{"compound": "Ni3PtO6", "space_group": "R3", "method": "MVS", "largest on-site spin moment [Bohr magnetons]": 1.603}
{"compound": "Pd5Ge", "space_group": "C2/m", "method": "optB88-vdW", "electronic density of states near the Fermi level (within about 0.2 eV) [states/eV per atom]": 0.610}
{"compound": "TlTbSe2", "space_group": "R-3m", "method": "HISS", "remark": "doubtful", "calculated VBM–CBM gap [eV]": 1.92}
{"compound": "Ga3SbS3", "space_group": "Cm", "method": "PBEsol", "shear modulus (VRH average) [GPa]": 17.83, "aggregate Young's modulus Y (VRH) [GPa]": 45.29, "Poisson's ratio (Hill)": 0.270, "vL (polycrystal) [km/s]": 3.722, "transverse elastic wave velocity in the polycrystal [km/s]": 2.089, "θD^el [K]": 237.3}
{"compound": "Al3RhIr2", "space_group": "Cmmm", "system": "+1% biaxial strain parallel to (001)", "method": "PBEsol", "electronic density of states near the Fermi level (within about 0.2 eV) [states/eV per atom]": 0.358, "ΔE vs. the undeformed cell [meV/atom]": 3.303, "direction-averaged in-plane stress σip (positive for tension) [GPa]": 3.658}
{"compound": "LuTaO4", "space_group": "I41/a", "method": "PBEsol", "highest phonon frequency at q = 0 for the cell used in the calculation [cm-1]": 797.4}
{"compound": "ordered Cd0.8Hg0.2Se", "space_group": "I-4", "method": "r2SCAN", "mh* (harmonic average over directions) [m_0]": 0.173}
{"compound": "ordered Sc0.375In0.375Al0.25N", "space_group": "P2/m", "system": "-1% [010] uniaxial strain", "method": "r2SCAN", "static relative permittivity": 51.9}
{"compound": "Zn4CuPdLa2", "space_group": "Amm2", "method": "PBEsol", "electronic density of states near the Fermi level (within about 0.2 eV) [states/eV per atom]": 0.465, "shear modulus (VRH average) [GPa]": 29.25, "aggregate Young's modulus Y (VRH) [GPa]": 78.36, "Poisson's ratio (Hill)": 0.339, "vL (polycrystal) [km/s]": 3.920, "transverse elastic wave velocity in the polycrystal [km/s]": 1.933}
{"compound": "Zn2RuLu", "space_group": "I4/mmm", "method": "PET-OMAD-S (machine-learned potential)", "ΔHf [eV/atom]": -0.30}
{"compound": "RuRh3", "space_group": "P4/mmm", "method": "PET-OMat-S (machine-learned potential)", "minimum optical phonon frequency ω_min at the Γ point (imaginary modes negative) [cm-1]": 131.3}
{"compound": "PbCl4", "space_group": "I-42m", "system": "at 1.5 GPa", "method": "HSE06+D3", "calculated minimum direct band gap [eV]": 3.094}